Relaxed structures from a DFT study of an adatom of Sn on free-standing monolayer 1T-HfS2

They can include metastable forms and reference structures, such as a clean host or a free molecule. Learned potentials proposed many of the starting structures, and made any amorphous part.

A slab (Hf36S72Sn, charge +2), relaxed in HSE06:
109
Lattice="21.8967 0 0 -10.9484 18.9631 0 0 0 19" pbc="T T F"
S 1.892 1.091 7.199
S 20.002 1.092 7.207
S 10.947 16.777 7.206
S 5.529 1.091 7.339
S -0.003 4.194 7.34
S 3.709 4.242 7.337
S 18.186 4.241 7.349
S 9.13 13.63 7.349
S 12.767 13.628 7.347
S -7.317 16.864 7.343
S 7.315 16.867 7.35
S 9.136 1.071 7.406
S 12.765 1.071 7.412
S 16.369 1.092 7.353
S 7.325 4.229 7.411
S 10.952 4.224 7.438
S 14.576 4.228 7.423
S -1.839 7.374 7.372
S 1.835 7.375 7.368
S 5.495 7.376 7.402
S 9.135 7.371 7.435
S 12.767 7.37 7.44
S 16.402 7.374 7.411
S -3.661 10.53 7.39
S -0.001 10.536 7.377
S 3.659 10.531 7.387
S 7.311 10.519 7.408
S 10.95 10.508 7.42
S 14.588 10.517 7.411
S -5.481 13.684 7.374
S -1.826 13.696 7.379
S 1.825 13.697 7.38
S 5.481 13.687 7.377
S -3.644 16.865 7.372
S 0.001 16.867 7.391
S 3.645 16.868 7.379
Hf -0.001 0 8.348
Hf 3.739 0.045 8.68
Hf 18.158 0.044 8.694
Hf 1.908 3.215 8.679
Hf 19.99 3.216 8.688
Hf 9.117 15.703 8.692
Hf 12.778 15.701 8.687
Hf 10.949 -0.001 8.837
Hf 5.526 3.191 8.829
Hf 16.373 3.19 8.845
Hf 0 6.337 8.776
Hf -3.663 6.355 8.826
Hf 3.663 6.355 8.815
Hf -5.473 9.482 8.839
Hf -1.821 9.49 8.808
Hf 1.821 9.49 8.804
Hf 5.473 9.482 8.832
Hf -7.276 12.612 8.826
Hf -3.64 12.641 8.809
Hf 0 12.642 8.814
Hf 3.64 12.641 8.809
Hf 7.275 12.613 8.826
Hf 10.948 12.582 8.842
Hf -5.461 15.795 8.78
Hf -1.819 15.796 8.808
Hf 1.819 15.796 8.812
Hf 5.46 15.795 8.786
Hf -3.612 18.958 8.819
Hf 3.613 18.958 8.83
Hf 9.14 3.167 8.865
Hf 12.759 3.167 8.873
Hf 7.312 6.331 8.863
Hf 10.949 6.321 8.888
Hf 14.586 6.331 8.874
Hf 9.122 9.465 8.869
Hf 12.776 9.465 8.872
S 0.004 2.012 10.09
S -9.204 17.959 10.09
S 9.21 17.958 10.095
S 3.617 2.089 10.172
S 18.284 2.088 10.185
S -1.816 5.222 10.199
S 1.819 5.221 10.192
S 0.001 8.406 10.232
S -1.825 11.588 10.246
S 1.824 11.586 10.245
S -0.001 14.749 10.247
S -7.336 14.779 10.2
S -3.668 14.76 10.235
S 3.667 14.758 10.239
S 7.336 14.777 10.204
S 10.949 14.789 10.183
S -5.518 17.929 10.195
S 5.518 17.927 10.206
S 7.286 2.097 10.268
S 10.946 2.094 10.295
S 14.609 2.096 10.281
S 5.458 5.263 10.267
S 9.116 5.265 10.306
S 12.778 5.265 10.313
S 16.439 5.265 10.28
S -3.636 8.428 10.263
S 3.637 8.425 10.256
S 7.286 8.433 10.291
S 10.948 8.434 10.311
S 14.61 8.436 10.298
S -5.469 11.6 10.264
S 5.468 11.597 10.261
S 9.119 11.603 10.277
S 12.778 11.604 10.277
S -1.834 17.901 10.26
S 1.83 17.9 10.265
Sn 0.011 0.001 11.801

A slab (Hf36S72Sn, charge +2), relaxed in HSE06:
109
Lattice="21.8967 0 0 -10.9484 18.9631 0 0 0 19" pbc="T T F"
S 20.072 1.051 7.214
S 1.854 1.092 7.27
S 5.489 1.078 7.344
S 12.758 1.077 7.342
S 16.395 1.091 7.269
S 0.049 4.218 7.271
S 3.7 4.243 7.339
S 14.547 4.242 7.336
S 18.2 4.218 7.268
S -1.824 7.372 7.309
S 1.855 7.374 7.346
S 16.393 7.374 7.343
S -3.657 10.53 7.326
S 0.009 10.53 7.327
S 9.123 13.635 7.343
S -5.482 13.688 7.326
S -1.824 13.694 7.323
S 1.833 13.688 7.328
S 5.489 13.668 7.348
S 12.758 13.668 7.346
S 7.319 16.809 7.273
S 10.928 16.809 7.272
S -7.3 16.855 7.309
S -3.648 16.863 7.325
S -0.001 16.863 7.325
S 3.651 16.854 7.31
S 9.124 1.075 7.357
S 7.306 4.229 7.396
S 10.94 4.229 7.394
S 5.492 7.373 7.398
S 9.123 7.374 7.421
S 12.755 7.373 7.395
S 3.669 10.523 7.362
S 7.309 10.52 7.399
S 10.938 10.52 7.398
S 14.578 10.523 7.359
Hf -1.825 3.22 8.55
Hf -10.895 18.93 8.55
Hf 7.246 18.931 8.552
Hf 1.934 3.222 8.69
Hf 16.315 3.221 8.687
Hf -3.659 6.353 8.736
Hf 0.009 6.353 8.739
Hf -1.825 9.493 8.745
Hf 9.123 15.675 8.693
Hf -9.099 15.777 8.739
Hf -5.463 15.795 8.745
Hf 1.813 15.795 8.746
Hf 5.45 15.777 8.74
Hf -7.266 18.953 8.738
Hf 3.616 18.953 8.737
Hf 5.519 3.158 8.825
Hf 9.124 3.162 8.821
Hf 12.729 3.158 8.822
Hf 3.671 6.359 8.825
Hf 14.577 6.358 8.822
Hf -5.472 9.494 8.769
Hf 1.823 9.494 8.771
Hf 5.477 9.479 8.826
Hf 12.771 9.478 8.824
Hf -7.286 12.636 8.77
Hf -3.645 12.643 8.756
Hf -0.004 12.643 8.757
Hf 3.637 12.635 8.772
Hf 7.276 12.603 8.829
Hf 10.972 12.603 8.828
Hf -1.825 15.796 8.755
Hf -3.639 18.953 8.767
Hf -0.011 18.954 8.767
Hf 7.307 6.324 8.857
Hf 10.94 6.325 8.855
Hf 9.124 9.471 8.859
S -0.054 2.074 10.128
S 18.3 2.076 10.128
S -1.826 5.207 10.118
S -9.174 17.938 10.118
S 5.524 17.939 10.119
S 9.124 17.971 10.13
S 3.615 2.101 10.183
S 7.298 2.083 10.243
S 10.951 2.084 10.242
S 14.633 2.102 10.181
S 1.804 5.238 10.185
S 16.444 5.238 10.181
S -3.639 8.412 10.187
S -0.011 8.412 10.189
S 3.629 8.436 10.246
S 14.618 8.435 10.243
S -5.466 11.592 10.202
S -1.825 11.582 10.188
S 1.816 11.592 10.204
S 5.456 11.6 10.248
S 12.792 11.599 10.246
S -7.305 14.764 10.188
S -3.653 14.75 10.187
S 0.004 14.751 10.188
S 3.656 14.765 10.19
S 7.312 14.781 10.187
S 10.936 14.781 10.186
S -5.491 17.907 10.187
S -1.824 17.899 10.201
S 1.842 17.907 10.187
S 5.461 5.258 10.259
S 9.125 5.253 10.279
S 12.788 5.258 10.257
S 7.288 8.432 10.281
S 10.96 8.432 10.28
S 9.124 11.603 10.262
Sn 20.074 1.052 11.786

A slab (Hf36S72Sn, charge +1, net moment 1 μB), relaxed in HSE06:
109
Lattice="21.8967 0 0 -10.9484 18.9631 0 0 0 19" pbc="T T F"
S 1.888 1.09 7.201
S 19.997 1.096 7.216
S 10.948 16.77 7.217
S 16.374 1.084 7.339
S 9.125 13.639 7.338
S 12.765 13.64 7.35
S 7.301 16.858 7.344
S 5.528 1.093 7.352
S 9.131 1.071 7.414
S 12.763 1.071 7.411
S -0.006 4.194 7.359
S 3.709 4.24 7.353
S 7.321 4.227 7.428
S 10.947 4.223 7.443
S 14.573 4.225 7.421
S 18.194 4.235 7.351
S -1.838 7.371 7.379
S 1.834 7.371 7.383
S 5.493 7.372 7.414
S 9.131 7.369 7.442
S 12.764 7.369 7.437
S 16.404 7.372 7.411
S -3.661 10.529 7.397
S -0.003 10.532 7.386
S 3.657 10.528 7.395
S 7.308 10.517 7.411
S 10.945 10.508 7.42
S 14.587 10.52 7.41
S -5.484 13.687 7.379
S -1.829 13.694 7.386
S 1.823 13.695 7.382
S 5.478 13.683 7.374
S -7.319 16.86 7.358
S -3.647 16.866 7.383
S -0.003 16.866 7.395
S 3.641 16.866 7.374
Hf 10.944 18.96 8.367
Hf 3.731 0.044 8.686
Hf 18.175 0.039 8.703
Hf 1.904 3.209 8.691
Hf 19.99 3.205 8.715
Hf 9.121 15.721 8.703
Hf 12.77 15.711 8.718
Hf 10.954 -0.001 8.84
Hf 14.577 0 8.822
Hf 5.523 3.189 8.849
Hf 16.383 3.182 8.836
Hf -0.006 6.331 8.795
Hf 18.23 6.344 8.834
Hf 3.66 6.354 8.831
Hf -1.83 9.482 8.82
Hf 1.819 9.489 8.815
Hf 5.476 9.487 8.84
Hf 16.418 9.479 8.844
Hf -3.652 12.638 8.819
Hf -0.003 12.641 8.819
Hf 3.646 12.644 8.812
Hf 7.289 12.624 8.82
Hf 10.947 12.597 8.833
Hf 14.608 12.616 8.832
Hf -5.469 15.794 8.795
Hf -1.821 15.794 8.815
Hf 1.825 15.799 8.812
Hf 5.471 15.801 8.778
Hf -3.616 18.955 8.832
Hf 9.142 3.168 8.876
Hf 12.768 3.168 8.869
Hf 7.315 6.333 8.876
Hf 10.956 6.326 8.89
Hf 14.593 6.329 8.869
Hf 9.127 9.474 8.869
Hf 12.778 9.473 8.868
S 0.006 2.011 10.107
S -9.203 17.962 10.107
S 9.21 17.96 10.108
S 3.616 2.086 10.185
S 18.277 2.087 10.196
S -1.817 5.226 10.217
S 1.821 5.216 10.211
S 0.001 8.409 10.244
S 1.826 11.588 10.25
S -7.331 14.776 10.217
S -3.666 14.76 10.244
S 3.667 14.759 10.236
S 7.332 14.779 10.207
S 10.945 14.784 10.196
S -5.521 17.932 10.21
S 5.517 17.924 10.208
S 7.288 2.096 10.282
S 10.951 2.093 10.298
S 14.612 2.095 10.279
S 5.458 5.264 10.282
S 9.12 5.266 10.318
S 12.781 5.264 10.313
S 16.437 5.261 10.286
S -3.639 8.427 10.271
S 3.638 8.428 10.266
S 7.288 8.438 10.297
S 10.949 8.437 10.312
S 14.61 8.435 10.298
S -5.47 11.599 10.27
S -1.826 11.588 10.254
S 5.473 11.601 10.264
S 9.121 11.607 10.278
S 12.775 11.605 10.284
S 0 14.75 10.25
S -1.831 17.9 10.266
S 1.835 17.902 10.265
Sn 0.012 0.006 11.799

A slab (Hf36S72Sn, charge +1, net moment 1 μB), relaxed in HSE06:
109
Lattice="21.8967 0 0 -10.9484 18.9631 0 0 0 19" pbc="T T F"
S 20.065 1.052 7.234
S 1.858 1.089 7.281
S 16.395 1.086 7.274
S 0.046 4.225 7.285
S 3.699 4.243 7.335
S 14.549 4.242 7.34
S 18.204 4.219 7.264
S -1.823 7.376 7.323
S -3.655 10.534 7.342
S 0.007 10.533 7.342
S 9.122 13.64 7.338
S -5.478 13.692 7.341
S -1.824 13.696 7.345
S 1.83 13.691 7.344
S 7.312 16.816 7.279
S 10.931 16.815 7.267
S -7.297 16.857 7.324
S -3.648 16.864 7.341
S -0.002 16.863 7.344
S 3.649 16.856 7.317
S 5.49 1.077 7.357
S 9.123 1.072 7.367
S 12.758 1.076 7.352
S 7.306 4.23 7.399
S 10.941 4.227 7.39
S 1.852 7.377 7.358
S 5.49 7.374 7.399
S 9.123 7.374 7.417
S 12.758 7.373 7.39
S 16.396 7.376 7.35
S 3.665 10.526 7.37
S 7.306 10.523 7.392
S 10.939 10.523 7.392
S 14.583 10.527 7.358
S 5.485 13.672 7.354
S 12.761 13.672 7.351
Hf -1.827 3.221 8.57
Hf -10.895 18.933 8.568
Hf 7.249 18.936 8.576
Hf 1.935 3.224 8.696
Hf 16.323 3.223 8.694
Hf -3.66 6.347 8.749
Hf 9.128 15.683 8.694
Hf -9.105 15.781 8.749
Hf 5.458 15.783 8.749
Hf 3.624 18.961 8.747
Hf 5.518 3.16 8.83
Hf 9.128 3.165 8.826
Hf 12.737 3.162 8.823
Hf 0.007 6.351 8.754
Hf 3.671 6.359 8.831
Hf 14.582 6.358 8.821
Hf -5.474 9.492 8.781
Hf -1.829 9.491 8.766
Hf 1.822 9.494 8.785
Hf 5.48 9.482 8.827
Hf 12.775 9.481 8.821
Hf -7.289 12.637 8.781
Hf -3.649 12.643 8.777
Hf -0.005 12.644 8.777
Hf 3.64 12.639 8.782
Hf 7.282 12.61 8.825
Hf 10.974 12.608 8.822
Hf -5.467 15.795 8.766
Hf -1.826 15.799 8.777
Hf 1.82 15.801 8.763
Hf -7.269 18.955 8.753
Hf -3.64 18.956 8.784
Hf -0.008 18.957 8.781
Hf 7.311 6.327 8.855
Hf 10.946 6.328 8.85
Hf 9.13 9.475 8.851
S -0.05 2.077 10.147
S 18.294 2.083 10.145
S -1.824 5.212 10.134
S -9.17 17.938 10.132
S 5.524 17.939 10.134
S 9.127 17.965 10.145
S 3.619 2.107 10.193
S 10.953 2.09 10.248
S 14.636 2.108 10.197
S 1.809 5.239 10.195
S 16.442 5.241 10.192
S -3.641 8.411 10.208
S -0.008 8.413 10.206
S 14.617 8.436 10.248
S -5.467 11.593 10.216
S -1.824 11.584 10.208
S 1.821 11.593 10.219
S -7.309 14.765 10.208
S -3.653 14.752 10.207
S 0.007 14.754 10.21
S 3.661 14.765 10.202
S 7.319 14.782 10.197
S 10.936 14.778 10.191
S -5.491 17.911 10.207
S -1.822 17.904 10.217
S 1.844 17.913 10.202
S 7.299 2.091 10.257
S 5.465 5.261 10.263
S 9.127 5.258 10.279
S 12.789 5.262 10.257
S 3.636 8.436 10.257
S 7.293 8.435 10.279
S 10.961 8.435 10.281
S 5.462 11.601 10.25
S 9.127 11.604 10.258
S 12.79 11.6 10.25
Sn 20.082 1.055 11.766

A slab (Hf36S72Sn, net moment 2 μB), relaxed in HSE06:
109
Lattice="21.8967 0 0 -10.9484 18.9631 0 0 0 19" pbc="T T F"
S 1.897 1.101 7.203
S 19.999 1.095 7.196
S 10.943 16.77 7.202
S 5.513 1.084 7.333
S 16.384 1.081 7.332
S 0.001 4.21 7.343
S 3.694 4.237 7.337
S 18.204 4.233 7.331
S 9.126 13.647 7.337
S 12.765 13.648 7.333
S -7.305 16.86 7.348
S 7.302 16.857 7.342
S 9.129 1.069 7.403
S 12.767 1.067 7.4
S 7.317 4.226 7.413
S 10.948 4.221 7.426
S 14.581 4.224 7.409
S -1.835 7.373 7.372
S 1.836 7.374 7.375
S 5.489 7.374 7.406
S 9.129 7.372 7.428
S 12.767 7.372 7.426
S 16.408 7.373 7.399
S -3.658 10.531 7.391
S 0 10.534 7.386
S 3.658 10.531 7.395
S 7.307 10.523 7.406
S 10.947 10.515 7.413
S 14.587 10.524 7.402
S -5.482 13.688 7.374
S -1.826 13.697 7.385
S 1.826 13.697 7.386
S 5.481 13.687 7.375
S -3.647 16.867 7.374
S 0 16.866 7.392
S 3.645 16.866 7.373
Hf 0.001 0 8.382
Hf 3.706 0.042 8.703
Hf 18.197 0.04 8.703
Hf 1.886 3.19 8.705
Hf 20.012 3.185 8.702
Hf 9.13 15.737 8.705
Hf 12.765 15.734 8.703
Hf 7.312 0.004 8.823
Hf 10.949 0.005 8.834
Hf 14.588 0.005 8.82
Hf 5.5 3.175 8.828
Hf 16.402 3.173 8.823
Hf -0.003 6.318 8.786
Hf 3.658 6.331 8.824
Hf 18.238 6.327 8.82
Hf -1.828 9.478 8.815
Hf 1.823 9.48 8.816
Hf 5.477 9.481 8.838
Hf 16.419 9.479 8.834
Hf -3.653 12.642 8.815
Hf -0.002 12.643 8.82
Hf 3.651 12.645 8.816
Hf 7.295 12.631 8.824
Hf 10.949 12.614 8.828
Hf 14.6 12.63 8.823
Hf -5.476 15.803 8.789
Hf -1.827 15.806 8.815
Hf 1.827 15.807 8.816
Hf 5.476 15.807 8.786
Hf 9.13 3.163 8.856
Hf 12.771 3.163 8.854
Hf 7.306 6.323 8.859
Hf 10.951 6.32 8.873
Hf 14.595 6.322 8.853
Hf 9.126 9.476 8.859
Hf 12.774 9.476 8.856
S 0 2.006 10.115
S -9.212 17.961 10.117
S 9.211 17.961 10.115
S 3.615 2.087 10.192
S 18.283 2.087 10.191
S -1.816 5.218 10.211
S 1.815 5.22 10.212
S -0.001 8.407 10.239
S -1.828 11.587 10.25
S -7.337 14.781 10.212
S -3.667 14.759 10.24
S 0 14.753 10.25
S 3.667 14.761 10.239
S 7.336 14.782 10.213
S 10.949 14.79 10.193
S -5.52 17.927 10.211
S 5.521 17.927 10.212
S 7.284 2.098 10.276
S 10.95 2.096 10.285
S 14.615 2.098 10.273
S 5.459 5.258 10.277
S 9.119 5.264 10.3
S 12.781 5.263 10.299
S 16.439 5.258 10.273
S -3.641 8.421 10.26
S 3.64 8.422 10.263
S 7.29 8.434 10.288
S 10.95 8.435 10.3
S 14.608 8.433 10.284
S -5.476 11.599 10.262
S 1.826 11.588 10.251
S 5.475 11.6 10.263
S 9.124 11.607 10.277
S 12.774 11.606 10.276
S -1.834 17.906 10.262
S 1.835 17.906 10.26
Sn 0.007 -0.002 11.804

A slab (Hf36S72Sn, charge -1, net moment 1 μB), relaxed in r2SCAN+rVV10:
109
Lattice="21.7999 0 0 -10.8999 18.8793 0 0 0 19" pbc="T T F"
S 1.878 1.084 7.222
S 19.927 1.082 7.224
S 10.901 16.712 7.223
S 5.494 1.077 7.343
S 16.31 1.077 7.347
S 0.003 4.187 7.347
S 3.681 4.217 7.346
S 18.123 4.217 7.346
S 9.089 13.584 7.346
S 12.715 13.584 7.344
S -7.27 16.784 7.346
S 7.275 16.784 7.348
S 9.094 1.061 7.405
S 12.712 1.061 7.406
S 7.287 4.205 7.41
S 10.903 4.202 7.426
S 14.519 4.204 7.412
S -1.823 7.342 7.386
S 1.828 7.342 7.386
S 5.467 7.341 7.406
S 9.093 7.338 7.426
S 12.713 7.337 7.426
S 16.338 7.34 7.406
S -3.637 10.484 7.403
S 0.003 10.488 7.4
S 3.642 10.484 7.404
S 7.277 10.475 7.407
S 10.902 10.467 7.411
S 14.528 10.474 7.406
S -5.451 13.626 7.383
S -1.814 13.634 7.399
S 1.819 13.634 7.4
S 5.456 13.626 7.386
S -3.626 16.788 7.383
S 0.003 16.788 7.403
S 3.631 16.788 7.386
Hf 0.004 -0.001 8.429
Hf 3.696 0.04 8.719
Hf 18.109 0.04 8.721
Hf 1.886 3.178 8.721
Hf 19.92 3.178 8.721
Hf 9.092 15.659 8.722
Hf 12.713 15.66 8.72
Hf 7.283 0.001 8.832
Hf 10.902 0.003 8.847
Hf 14.521 0 8.835
Hf 5.478 3.16 8.837
Hf 16.328 3.16 8.84
Hf -3.639 6.305 8.835
Hf 0.003 6.285 8.805
Hf 3.645 6.305 8.835
Hf -1.815 9.436 8.836
Hf 1.82 9.436 8.836
Hf 5.456 9.437 8.849
Hf 16.349 9.437 8.848
Hf -7.258 12.572 8.833
Hf -3.634 12.587 8.834
Hf 0.002 12.586 8.843
Hf 3.639 12.587 8.836
Hf 7.263 12.572 8.836
Hf 10.903 12.557 8.838
Hf -5.454 15.736 8.803
Hf -1.817 15.734 8.834
Hf 1.821 15.734 8.836
Hf 5.459 15.736 8.805
Hf 9.092 3.149 8.861
Hf 12.714 3.149 8.863
Hf 7.275 6.295 8.863
Hf 10.903 6.292 8.877
Hf 14.53 6.295 8.864
Hf 9.086 9.433 8.864
Hf 12.719 9.432 8.862
S 0.003 2.028 10.146
S -9.142 17.865 10.147
S 9.147 17.865 10.146
S 3.607 2.079 10.218
S 18.2 2.079 10.219
S -1.808 5.199 10.236
S 1.814 5.2 10.235
S -7.298 14.71 10.232
S 7.304 14.71 10.235
S 10.904 14.718 10.22
S -5.488 17.846 10.232
S 5.494 17.846 10.236
S 7.256 2.088 10.287
S 10.902 2.087 10.302
S 14.549 2.088 10.29
S 5.439 5.236 10.289
S 9.08 5.24 10.312
S 12.725 5.24 10.314
S 16.367 5.237 10.291
S -3.623 8.385 10.284
S 0.002 8.368 10.265
S 3.628 8.384 10.285
S 7.261 8.395 10.303
S 10.903 8.397 10.313
S 14.544 8.396 10.303
S -5.449 11.547 10.284
S -1.817 11.535 10.277
S 1.822 11.535 10.279
S 5.454 11.546 10.285
S 9.085 11.553 10.289
S 12.72 11.552 10.289
S -3.65 14.695 10.264
S 0.002 14.687 10.277
S 3.655 14.694 10.266
S -1.824 17.826 10.283
S 1.828 17.826 10.284
Sn -0.001 0 11.778

A slab (Hf36S72Sn, charge -1, net moment 3 μB), relaxed in r2SCAN+rVV10:
109
Lattice="21.7999 0 0 -10.8999 18.8793 0 0 0 19" pbc="T T F"
S 1.875 1.083 7.228
S 19.931 1.082 7.225
S 10.903 16.72 7.223
S 5.489 1.076 7.346
S 16.314 1.076 7.337
S 0.002 4.186 7.346
S 3.676 4.214 7.344
S 18.127 4.215 7.34
S 9.089 13.591 7.332
S 12.716 13.592 7.337
S -7.272 16.788 7.346
S 7.276 16.788 7.337
S 9.088 1.06 7.398
S 12.711 1.06 7.394
S 7.28 4.202 7.401
S 10.9 4.2 7.409
S 14.521 4.203 7.396
S -1.822 7.341 7.38
S 1.824 7.34 7.379
S 5.462 7.34 7.393
S 9.088 7.338 7.407
S 12.713 7.338 7.406
S 16.34 7.341 7.394
S -3.637 10.486 7.394
S 0 10.488 7.392
S 3.638 10.485 7.389
S 7.274 10.478 7.388
S 10.902 10.473 7.391
S 14.529 10.479 7.392
S -5.452 13.631 7.379
S -1.817 13.636 7.393
S 1.816 13.636 7.388
S 5.454 13.629 7.37
S -3.63 16.79 7.382
S -0.001 16.788 7.394
S 3.63 16.789 7.373
Hf 0.003 0.001 8.444
Hf 3.691 0.041 8.726
Hf 18.111 0.04 8.717
Hf 1.881 3.176 8.726
Hf 19.922 3.176 8.722
Hf 9.091 15.664 8.715
Hf 12.711 15.665 8.72
Hf 7.281 0.002 8.831
Hf 10.901 0.004 8.838
Hf 14.521 0.002 8.822
Hf 5.473 3.16 8.836
Hf 9.089 3.15 8.85
Hf 12.713 3.15 8.847
Hf 16.329 3.16 8.829
Hf -3.64 6.304 8.826
Hf 0.002 6.284 8.803
Hf 3.642 6.304 8.828
Hf 7.272 6.296 8.847
Hf 14.529 6.296 8.845
Hf -1.816 9.436 8.829
Hf 1.818 9.436 8.826
Hf 5.454 9.438 8.832
Hf 9.085 9.435 8.841
Hf 12.717 9.434 8.842
Hf 16.348 9.438 8.836
Hf -7.261 12.575 8.824
Hf -3.636 12.588 8.829
Hf 0.001 12.586 8.833
Hf 3.638 12.588 8.821
Hf 7.263 12.575 8.817
Hf 10.901 12.561 8.823
Hf -5.457 15.738 8.803
Hf -1.819 15.735 8.829
Hf 1.821 15.735 8.824
Hf 5.459 15.737 8.792
Hf 10.901 6.294 8.854
S 9.138 17.861 10.15
S 0 2.034 10.155
S 3.605 2.082 10.224
S 18.196 2.08 10.217
S -1.812 5.202 10.231
S 1.813 5.204 10.234
S -7.302 14.708 10.23
S 7.302 14.708 10.222
S 10.899 14.717 10.214
S -5.488 17.847 10.234
S 5.49 17.846 10.225
S -9.138 17.861 10.154
S 7.258 2.092 10.283
S 10.902 2.091 10.29
S 14.546 2.09 10.276
S 5.44 5.241 10.281
S 9.08 5.244 10.295
S 12.722 5.243 10.293
S 16.362 5.238 10.277
S -3.627 8.385 10.275
S 0.002 8.371 10.259
S 3.629 8.388 10.273
S 7.262 8.397 10.285
S 10.9 8.398 10.29
S 14.539 8.395 10.286
S -5.452 11.546 10.274
S -1.818 11.537 10.269
S 1.822 11.537 10.265
S 5.454 11.548 10.267
S 9.084 11.552 10.27
S 12.716 11.551 10.273
S -3.651 14.695 10.261
S 0.003 14.687 10.267
S 3.655 14.695 10.252
S -1.823 17.828 10.277
S 1.828 17.827 10.272
Sn 10.897 18.876 11.777

A slab (Hf36S72Sn, charge -1, net moment 3 μB), relaxed in HSE06:
109
Lattice="21.8967 0 0 -10.9484 18.9631 0 0 0 19" pbc="T T F"
S 1.876 1.083 7.212
S 20.02 1.083 7.213
S 10.948 16.796 7.214
S 5.502 1.076 7.323
S 16.394 1.076 7.324
S 0 4.205 7.321
S 3.683 4.228 7.322
S 18.213 4.227 7.323
S 9.129 13.66 7.326
S 12.767 13.66 7.325
S -7.307 16.861 7.321
S 7.307 16.861 7.323
S 9.127 1.065 7.376
S 12.771 1.065 7.377
S 7.309 4.22 7.383
S 10.949 4.22 7.397
S 14.588 4.22 7.383
S -1.831 7.37 7.357
S 1.832 7.371 7.357
S 5.486 7.372 7.377
S 9.128 7.373 7.398
S 12.769 7.372 7.398
S 16.411 7.372 7.377
S -3.656 10.531 7.37
S 0 10.533 7.367
S 3.657 10.532 7.372
S 7.308 10.527 7.379
S 10.948 10.524 7.385
S 14.589 10.527 7.378
S -5.481 13.692 7.357
S -1.826 13.697 7.367
S 1.828 13.697 7.368
S 5.482 13.692 7.359
S -3.65 16.864 7.356
S 0.001 16.864 7.37
S 3.65 16.864 7.358
Hf -0.001 0.001 8.469
Hf 3.676 0.037 8.708
Hf 18.22 0.037 8.71
Hf 1.87 3.165 8.708
Hf 20.026 3.166 8.709
Hf 9.142 15.761 8.711
Hf 12.755 15.761 8.71
Hf 7.295 0.005 8.8
Hf 10.949 0.007 8.811
Hf 14.602 0.004 8.801
Hf 5.476 3.161 8.804
Hf 9.121 3.16 8.824
Hf 12.776 3.16 8.824
Hf 16.421 3.161 8.805
Hf 0 6.297 8.775
Hf 3.652 6.315 8.8
Hf 7.297 6.319 8.825
Hf 10.949 6.321 8.836
Hf 14.6 6.319 8.825
Hf 18.246 6.316 8.801
Hf -1.827 9.473 8.798
Hf 1.827 9.472 8.799
Hf 5.48 9.479 8.813
Hf 9.125 9.485 8.826
Hf 12.772 9.485 8.826
Hf 16.417 9.478 8.812
Hf -3.658 12.645 8.798
Hf 0 12.642 8.8
Hf 3.659 12.645 8.8
Hf 7.305 12.644 8.803
Hf 10.948 12.641 8.807
Hf 14.592 12.643 8.801
Hf -5.495 15.815 8.775
Hf -1.831 15.809 8.798
Hf 1.832 15.809 8.799
Hf 5.495 15.815 8.778
S 0 2.045 10.155
S 3.619 2.09 10.204
S 7.285 2.098 10.25
S 18.278 2.09 10.206
S -1.818 5.228 10.205
S 1.818 5.228 10.205
S -3.642 8.422 10.24
S 0 8.407 10.223
S 3.642 8.422 10.24
S -5.475 11.598 10.24
S -1.827 11.588 10.23
S 1.826 11.587 10.231
S 5.476 11.598 10.242
S -7.329 14.775 10.206
S -3.668 14.76 10.222
S 0 14.752 10.23
S 3.668 14.76 10.224
S 7.33 14.775 10.208
S 10.949 14.785 10.207
S -9.178 17.942 10.156
S -5.512 17.924 10.205
S -1.834 17.907 10.239
S 1.833 17.907 10.24
S 5.512 17.924 10.207
S 9.179 17.942 10.157
S 10.948 2.099 10.26
S 14.612 2.099 10.251
S 5.46 5.259 10.25
S 9.118 5.264 10.268
S 12.779 5.264 10.268
S 16.438 5.26 10.251
S 7.292 8.432 10.261
S 10.949 8.434 10.269
S 14.605 8.432 10.26
S 9.124 11.605 10.253
S 12.774 11.606 10.252
Sn 0.001 0.001 11.788
